Simulation summary

Calculations on Mg at the Hf position adjacent to S at the O position in m-HfO2 (charge -2, on the O site with 3 Hf at 2.04 to 2.14 Å, atom: Hf with 6 O at 2.04 to 2.27 Å and 1 S at 2.49 Å, 2.5 Å from the defect) with HSE06 ΔSCF on r2SCAN geometries (remark: such values missed their lab check, which had only other elements; the frozen core may make Hf's shifts 10 to 20% too large) yield a ΔEB(Hf 4f) relative to the perfect crystal of -0.66 eV.

With HSE06 ΔSCF on r2SCAN geometries, we obtain for Al at the Si position adjacent to an O vacancy defect in hafnon (HfSiO4) (charge +1, atom: Hf with 7 O at 2.00 to 2.26 Å, 2.3 Å from the defect) (remark: such values missed their lab check, which had only other elements; the frozen core may make Hf's shifts 10 to 20% too large) a ΔEB(Hf 4f) relative to the perfect crystal of 0.61 eV.